Simulation summary

Li₂VF₆ in #136 | a test of r2SCAN+U's magnetic order (no splitting calculated) (remark: not an altermagnet) | mean altermagnetic splitting in HSE06: 0.000 eV
B2 FeCo in Pm-3m | GGA-PBEsol | largest atomic moment: 2.72 μB | magnetisation: 2.37 T | size of the spin polarisation at Fermi level: 60 % | lead of parallel spins over the best other order: 181 meV per magnetic atom [observed: ordered moment = 3 μB (CuZn type, for Fe, ordered state), saturation magnetisation = 2.433 T (wairauite)]
Zr4BN3 in Pm-3m | r²SCAN | bulk modulus: 234 GPa
B4 ZnO | HSE | calculated least direct gap: 2.55 eV [observed: band gap = 3.3 eV (adamantine, 300 K)]
Fe5Co3 in Im-3m | GGA-PBEsol | largest atomic moment: 2.68 μB | magnetisation: 2.42 T | size of the spin polarisation at Fermi level: 23 % | lead of parallel spins over the best other order: 131 meV per magnetic atom
SmAu3Al7 in R-3c | r²SCAN | tensile strain at the peak stress: 16 % | ideal tensile strength along c: 18.6 GPa
HfMn in Pm-3m | r²SCAN | density: 10.90 g/cm³ | energy above competing phases: 138 meV/atom | cohesive energy: 4.84 eV/atom | states at Fermi level: 1.65 per eV per atom
zabuyelite (Li₂CO₃) | diffusion Monte Carlo on cohesion (with LDA's fixed nodes) | cohesive energy by diffusion Monte Carlo: 5.23 eV per atom
CaLa₂GeO₆ in #148 | HSE | calculated least direct gap: 6.56 eV
LaBi2O4Br in P4/mmm | r²SCAN | magnetic moment: 0.0 μB/atom
GaAlSb₂ in #122 | G0W0 from HSE06 | least direct gap by G0W0 from HSE06: 1.78 eV | excess of the least direct gap over the band gap by G0W0 from HSE06: 0.13 eV
α-LiAlH₄ | r²SCAN | mean energy to give off all its H2: 0.49 eV per molecule | mass that it can give off as H2: 10.62 %
Zr₄MoC₅ in #166 | r²SCAN | formation energy: -0.8 eV/atom
LaPdP in #194 | r²SCAN | volume: 21 Å³/atom
YNi₂Ga in #194 | r²SCAN | shear modulus: 46 GPa | Young's modulus: 120 GPa
LaPtSb in F-43m | r²SCAN | calculated band gap: 0.3 eV